Calculated properties

## a-In-Zn-O (cation ratio In:Zn = 1:1), In atom (bonded to 5 O; 3.81 Å from the defect) at an O vacancy with one H 2.3 Å away (charge -1; as H on metal; the missing O was bonded to 1 In and 3 Zn; the metals nearest to the vacant site are In at 1.5 Å, Zn at 1.7 Å, Zn at 1.9 Å, Zn at 2.4 Å and Zn at 3.4 Å)
DFT-r2SCAN results
remark: not checked against measurements; a learned potential made the glass; it may ionize in a larger cell; metals trap two of the electrons, and in HSE06 such forms are almost never as stable as charge +1; without the cell's charged background, about 0.2 eV higher per unit of positive charge; with the core hole its sign may differ
initial-state indium 1s core-electron binding energy minus its mean value in the film without defects: -0.14 eV
ΔEB(In 1s, initial state) with respect to the same site in the defect-free cell: 0.06 eV